{"compound": "orthorhombic Na3Ca2SbO6", "space_group": "#70", "method": "r²SCAN", "V/N [Å3/atom]": 12.8}